compound	symmetry	system	method	remark	result
single H substituting for one O in amorphous In–Sn oxide of composition In:Sn = 5:1	-	EF at the CBM, chemical potentials referenced to ½O2 and ½H2	HSE	a learned potential made the glass; not checked against measurements; some of its traps are shallow in r2SCAN, and may ionise in a larger cell; at some sites another trap is over 1 eV lower	formation energy spread (1σ) over sites at charge -1 0.77 eV
amorphous Al2O3 with 7.2 OH groups/nm²	-	C atom (bonded to 2 H and 2 C) of intact adsorbed (3-aminopropyl)triethoxysilane, at a coverage of 0.45/nm²	HSE06 ΔSCF on r2SCAN+rVV10 geometries	not checked against measurements; one small patch, and a learned potential made the glass; the surface is metastable, as it has a lower form	core-level C 1s binding-energy shift (relative to C bonded to 2 H and 2 C in gaseous APTES) 0.09 eV
bare SrO-terminated tetragonal SrTiO3(001) after adsorption of 9.9 HCl per nm²	-	lateral cell area of 1.21 nm²	r2SCAN+rVV10	a rebuilt layer, which a real surface needn't reach	initial mean Bader charge of surface Sr later bonded to 3 added Cl 1.61 e; q_Sr from Bader analysis, averaged over surface Sr with 3 bonded added Cl, after modification 1.67 e; pre-modification average Sr–O back-bond distance (bonds that remain unbroken) at surface Sr sites that bind 3 added Cl 2.699 angstrom; mean bond distance from surface Sr carrying 3 added Cl to its back-bonded O neighbours, intact bonds, after modification 2.718 angstrom
hydroxylated monoclinic HfO2(001), with 7.6 bridging OH per nm², then modified (added HF: 0.9 per nm²)	-	recoil ejection of HfF from the surface, HfF launched outward along the surface normal with 18.02 eV, all its atoms at one velocity, 6 Hf-O surface bonds, Hf 1.90 Å below the highest atom, 1.06 nm² cell at 0 K, single run, the outgoing fragment being the kicked atoms with any ligands still hanging on, minus any that broke away	r2SCAN molecular dynamics	may be off, as the trajectory didn't conserve energy well	F_restore on the departing fragment, t = 115.82 fs 0.63 eV/Å; F_restore on the departing fragment, t = 140.09 fs 0.75 eV/Å; F_restore on the departing fragment, t = 163.88 fs 0.95 eV/Å; F_restore on the departing fragment, t = 188.2 fs 0.93 eV/Å; F_restore on the departing fragment, t = 215.06 fs -0.02 eV/Å; F_restore on the departing fragment, t = 243.98 fs 1.54 eV/Å
clean GaAs(110) surface	-	surface Ga atom (bonded to 3 As, and to Co of the adsorbate; 0.3 Å below the adsorbate-free surface's top heavy atom) beside intact adsorbed CoCp(CO)2, at a coverage of 0.74/nm²	r2SCAN ΔSCF on r2SCAN+rVV10 geometries	its lab check passed, but had no case like this; its calibration, in a metal, may not carry over	Ga 2p3/2 binding energy (referenced to the vacuum level of the adsorbate-free surface, calibrated to one measured line) 1121.91 eV
alpha-gallium nitride	-	Li_i–Fe_Ga pair, +1 charge state, S = 5/2, symmetry close to Cs	PBEsol on HSE06 geometries	-	spin population summed over all Fe atoms 3.83 electrons; spin population summed over all Ga atoms 0.17 electrons; spin population summed over all Li atoms 0.01 electrons; spin population summed over all N atoms 0.98 electrons
reaction Ru(CH2CHCH2)2(cod)(g) + 4 chd(g) → Ru(s) + 4 cyclo[CH2CH2CH2CH2CHCH](g) + 7/3 C6H6(g)	-	chd: 1,3-cyclohexadiene, cod: 1,5-cyclooctadiene	RPBE//rev-vdW-DF2	this method missed its lab check, putting depositions too far uphill	ΔE_rxn (electronic) -5.75 eV; ΔG_rxn (200 °C, each gas at 1 bar) -6.59 eV; ΔG_rxn (300 °C, each gas at 1 bar) -6.77 eV; ΔG_rxn (400 °C, each gas at 1 bar) -6.95 eV
a-GaZnO (Ga:Zn = 5:1)	-	14 O atoms (those within 4 Å of the defect) at an O vacancy holding one H (charge -1; as H on metal; the missing O was bonded to 3 Ga and 1 Zn; nearest metals Ga at 1.6 Å, Ga at 1.7 Å, Ga at 2.3 Å, Zn at 2.6 Å and Ga at 3.4 Å)	r²SCAN	not checked against measurements; a learned potential made the glass; metals trap two of the electrons; without the cell's charged background, about 0.2 eV higher per unit of positive charge	average initial-state O 1s BE shift vs. the same atoms in the defect-free cell -0.13 eV
a-InZnO (In:Zn = 1:1)	-	O atom (neighbours In at 2.02 Å (which has 5 O), In at 2.05 Å (5 O), Zn at 2.09 Å (5 O), Zn at 2.33 Å (5 O); 2.54 Å from the defect) at an O vacancy (charge +2; the missing O was bonded to 3 In and 1 Zn; nearest metals Zn at 1.8 Å, In at 2.5 Å, In at 2.7 Å, In at 2.7 Å and Zn at 3.0 Å), broadening of 1 eV, energy axis shifted so the ZnO peak matches experiment	LAK with a full core hole on r2SCAN geometries	such values missed their lab check; a learned potential made the glass; includes a lasting rearrangement of the glass	E_onset (O K-edge, σ = 0.25 Mb) 531.29 eV; O K-edge XAS centroid (528–548 eV) 538.54 eV; photon energy of the 1st of 4 absorption maxima at the oxygen K edge 532.9 eV; position of the 2nd of 4 oxygen K-edge absorption peaks 536.4 eV; O K-edge absorption peak energy (3rd of 4 peaks) 540.6 eV; energy position of peak 4 of 4 in the O K-edge X-ray absorption near-edge structure 546.1 eV
alpha-quartz SiO2	P3221	Ge on Si's site next to Zr on Si's site, net spin 0 μB at charge 0 and 1 μB at charge -1	HSE06 + one-dimensional multiphonon theory	the same atoms are lower as another defect; the pair isn't bound at some charges; one vibration describes it poorly; from an extrapolated curve; such values missed their lab check badly, and real capture can be far faster	electron-capture cross section of the 0 charge state at 300 K, direct multiphonon process 1.4e-20 cm²; electron-capture cross section of the 0 charge state at 450 K, direct multiphonon process 1.5e-18 cm²; electron capture coefficient Cn at 300 K by direct multiphonon capture, initial charge state 0 2.3e-13 cm³/s; activation energy of the electron capture cross-section near 300 K, charge state 0 0.35 eV
2H-tungsten diselenide	P63/mmc	P_Se center, 2H polytype, at the measured lattice, charge 0, C3v symmetry, local vibrational mode: the 2nd highest of 2, mainly a stretch of W-P, degenerate	RPBE	-	harmonic vibrational wavenumber 341 1/cm
an α-In2Se3-type monolayer of Ga2SSe2 (S-Ga-Se-Ga-Se from the bottom)	-	relaxed from a polar start, fourfold metal below and sixfold above	r²SCAN	not checked against measurements	absolute VBM position (referenced to the vacuum above) -6.234 eV; E_CBM − E_vac (top side) -5.138 eV
4H-silicon carbide	-	Re_Si center, 4H polytype, charge 0, spin 1/2, on the hexagonal site of Si, about Cs symmetry, nucleus: Si with 4 C at 1.88 to 1.90 Å, 3.1 Å from the atom with the most spin, mean of 2 alike	HSE	a mean over unlike nuclei or directions; the isotropic part lacks core polarization	²⁹Si HFC Axx (principal value of smallest magnitude) -40.6 MHz; middle principal silicon-29 HFC value by magnitude -40.7 MHz; ²⁹Si principal hyperfine coupling constant of largest magnitude -51.9 MHz
first intermediate in the aqueous cleavage of the Si-Ge bond of Si(OH)2-Ge on an edge of a ten-atom cage cut from silicon and capped with H, as on a (100) face, with Si elsewhere (a cluster model of SiGe) by F⁻	-	3 further explicit waters, etchant at 1 mol/L, associative path; at this point: adduct	B3LYP-D4/C-PCM	-	Si–Ge distance to the leaving group 2.894 angstrom; Si–F bond distance (new bond) 1.694 angstrom; ∠(new bond, bond to LG) 174 degrees
(0001)-oriented wurtzite-phase ZnO, surface-hydroxylated to 5.6 bridging OH groups/nm²	-	surface Zn atom (bonded to 4 O; 1.3 Å below the adsorbate-free surface's top heavy atom) beside intact adsorbed SiH4, at a coverage of 0.92/nm²	PBEsol ΔSCF on r2SCAN+rVV10 geometries	its lab check passed, but had no case like this; the slab has an unscreened polarization field; the slab's own field lowers the top's lines by roughly 0.2 eV against the substrate's; its calibration, in a metal, may not carry over; at best metastable, as a reacted form is lower; a bond of the surface opens	Zn 2p3/2 binding energy (referenced to the vacuum level of the adsorbate-free surface, calibrated to one measured line) 1024.44 eV
pristine tungsten (110) substrate	-	Ti atom (in Br2Ti; bonded to 2 Br, and to 4 W of the surface) of reacted TiBr4 (split into Br2Ti (on W) and 2 × Br (on W)), at a coverage of 0.88/nm²	RPBE ΔSCF on r2SCAN+rVV10 geometries	not checked against measurements; other products may be lower; less sure for a transition metal in a compound	shift in Ti 2p3/2 core ionisation energy (binding energy plus adsorbate-free surface work function) relative to titanium attached to 4 Br in TiBr4 gas -4.91 eV
Rh (rhodium)	Fm-3m	step along [1-10] on the (110) surface, single-layer height, without reconstruction	LDA on rescaled PBEsol geometries	not checked against measurements; not converged with the slab's thickness or the k-mesh; not resolved from the numerical error	step-step interaction coefficient A (energy per unit length A/w², terrace width w) 92 meV Å
exchange reaction B(CH2CH3)(CH3)2(g) + Zn(C2H5)2(g) → B(CH2CH3)2(CH3)(g) + Zn(C2H5)(CH3)(g)	-	-	ωB97X-D3(BJ)	-	S(TS) − ΣS(isolated starting reactants) at 298 K and 1 bar for step 2 of 2 on the singlet path -212.3 J/(mol K); ZPE correction to the TS enthalpy relative to the isolated reactants (singlet surface, step 2 of 2) 9.6 kJ mol⁻¹
diffusion of the pair of substitutional Ti and a vacancy on Al sites along the (112)[1-10] symmetric tilt grain boundary in θ-CuAl2	-	-	GGA-PBEsol	not checked against measurements; the defect's lowest form includes an antisite, and might come apart	segregation energy relative to the same defect in bulk CuAl2 (negative = favourable) -0.62 eV
Ga3AlP4 (gallium aluminum phosphide)	P-43m	I_P center, alloy with an ordered atomic arrangement	r2SCAN with HSE06 band edges	such peaks were too low in GaN	Eem (radiative h⁺ capture, initial charge 0) 1.37 eV
reactant complex of the gas-phase abstraction Co(EtCp)2 + H → Co(cyclo[C(CHCH3)CHCHCHCH])(EtCp) + H2	-	triplet spin state	ωB97X-D3(BJ)	-	spin density summed over the first reactant's atoms 2.08
the transition state of the gas-phase oxygen transfer Co(CH2CHCH2)(CO)2 + N2O → CoO(CH2CHCH2)(CO)2 + N2	-	singlet path	ωB97X-V	spin-contaminated	d(N–O) of the breaking bond 1.59 angstrom; N–O Mayer BO (bond being broken) 0.68; Co-O distance (forming bond) 2.02 angstrom; MBO(Co···O) for the bond being formed 0.60
polar orthorhombic (Pca21) Hf0.5Zr0.5O2 with Mg on 6.25% of the cation sites and compensating vacancies on 3.12% of the O sites	-	clamped to the polar phase's (001) plane at 0% biaxial strain, in its own lowest orientation, one quasi-random Hf15Zr15Mg2O62 cell	r2SCAN+rVV10	-	ECN of Mg 5.1; mean bond length around Mg 2.075 angstrom; ECN of Hf 6.6; mean bond length around Hf 2.123 angstrom; ECN of Zr 6.6; mean bond length around Zr 2.141 angstrom
amorphous InGaZnO_x (In/Ga/Zn molar ratio 10/1/1)	-	O atom (bonded to 3 In; 3.56 Å from the defect) at an O vacancy with one H 3.6 Å away (charge -1; as H on metal; the missing O was bonded to 3 In and 1 Zn; the metals nearest to the vacant site are In at 1.7 Å, In at 2.0 Å, In at 2.3 Å, In at 3.5 Å and In at 3.9 Å)	r²SCAN	such values missed their lab check; a learned potential made the glass; it may ionize in a larger cell; metals trap two of the electrons, and in HSE06 such forms are almost never as stable as charge +1	¹⁷O quadrupole coupling C_Q (eQV_zz/h) -5.07 MHz; asymmetry ηQ of the quadrupole coupling tensor 0.78
orthorhombic Hf0.5Zr0.5O2(100) on amorphous SiO2	-	O atom (bonded to 1 Si at 1.63 Å, 1 Hf at 2.09 Å and 1 Zr at 2.33 Å; 3.2 Å from the defect's centre; at the interface) at an O vacancy with added H (charge 0; spin moment 1 μB; 0.7 Å into the orthorhombic Hf0.5Zr0.5O2 from the interface) in a stack	r2SCAN ΔSCF on HSE06 geometries	atoms' shifts narrowly missed their lab check; one small model of the interface; the alloy is an ordered stand-in; the mean of any spin-split line	ΔEB(O 1s) relative to the same atom in the defect-free system -0.08 eV
missing O atom near the interface of amorphous SiO2 with amorphous InGaZnO4	-	0.1 Å deep in a-SiO2, measured from interface 2	HISS	one site in one model; shallow levels aren't counted; a nearby site is lower; a lower state of another sort isn't counted	equilibrium trap charge state with EF at Ev of a-InGaZnO4 2 e; stable charge state with the Fermi level at the conduction band minimum of a-InGaZnO4 0.00 e
interstitially incorporated Pt in amorphous HfO2	-	charge state q = 0, lowest-energy site per supercell, averaged over supercells	PBEsol on r2SCAN geometries	not checked against measurements; a learned potential made the glass; the glass settled further in some cells	insertion energy relative to bulk Pt 2.09 eV; solution energy relative to an isolated Pt atom -4.32 eV
amorphous In-Ga-Zn oxide (In:Ga:Zn = 1:3:2)	-	O atom (bonded to 2 Ga and 1 Zn; to 1 In, 2 Ga and 1 Zn without the defect; 3.04 Å from the defect) at interstitial H (charge +1; as a hydroxyl; nearest metals Zn at 2.2 Å, Zn at 2.4 Å, In at 2.6 Å, Zn at 2.6 Å and Ga at 2.9 Å)	HSE06 on r2SCAN geometries	such values missed their lab check; a learned potential made the glass	¹⁷O quadrupole coupling C_Q (eQV_zz/h) 3.94 MHz
Ru solute at the Σ7(321)[-111] STGB of fcc Ir	-	solute coverage of one atom per 0.83 nm²	r²SCAN	not checked against measurements	free-surface segregation energy, ΔE_seg^FS, relative to substitutional solute in bulk Ir, for the lowest-energy site on either fracture surface (negative = segregation favored) -0.08 eV
near-interface Si dangling bond (back bonds: 2 Si, 1 O) in an Al2O3/SiO2/Si(001) stack	-	0.5 Å into the Si from interface 1, the upper (001) face of Si against SiO2, total charge 0, reaction: Si• + H2 → Si-H + H	HISS	one path at one site in one model; the released atom ends up bonded, not free; the same calculation in HSE06 missed its lab check	forward reaction barrier 0.87 eV; barrier height for the reverse reaction 0.74 eV; reaction energy 0.13 eV
non-crystalline Al2O3 on top of a single MoS2 monolayer	-	O atom (bonded to 2 Al at 1.73 to 1.76 Å with an angle of 116°; 3.5 Å from the defect's centre; 1.7 Å into the amorphous Al2O3 from the interface) at an O dangling bond (backed by two Al) (charge +1; 0.1 Å into the amorphous Al2O3 from the interface) in a stack	PBEsol ΔSCF on HSE06+D3(BJ) geometries	atoms' shifts narrowly missed their lab check; one small model of the interface; includes a wider rearrangement of the stack; atoms move off their sites; the defect has rebonded away from its first site	ΔEB(O 1s) relative to the same atom in the defect-free system -0.14 eV; initial-state contribution to the O 1s core-level shift relative to the same atom without the defect 0.02 eV; core-hole screening contribution to the O 1s shift with respect to the same atom in the absence of the defect -0.16 eV
amorphous HfO2 film on amorphous InGaZnO4	-	In atom (bonded to 5 O at 2.06 to 2.44 Å and 1 F at 2.11 Å; bonded to the added F; 1.6 Å into the amorphous InGaZnO4 from the interface) at an O vacancy with added F (charge +1; 0.9 Å into the amorphous InGaZnO4 from the interface) in a stack	r2SCAN ΔSCF on HSE06 geometries	atoms' shifts narrowly missed their lab check; one small model of the interface; includes a wider rearrangement of the stack	ΔBE(In 3d) vs. the interior mean of defect-free amorphous InGaZnO4 0.00 eV